Calculated properties

Within HSE, the N$_{O}$–Si$_{Ga}$ center in indium gallium zinc oxide (InGaZnO$_4$) [P2/m, #10] (Ga and Zn ordered in rows, charge +1, spin 1/2, on the O site with 2 Ga and 2 Zn at a mean 2.03 Å, about C1 symmetry, nucleus: In with 6 O at 2.13 to 2.28 Å, 3.26 Å from the atom with the most spin) (remark: the isotropic part lacks core polarization) is found to have a ¹¹⁵In isotropic hyperfine constant of -13.6 MHz and a ¹¹⁵In anisotropic HF coupling A$_{aniso}$ (A∥ = A$_{iso}$ + 2A_aniso) of -0.30 MHz.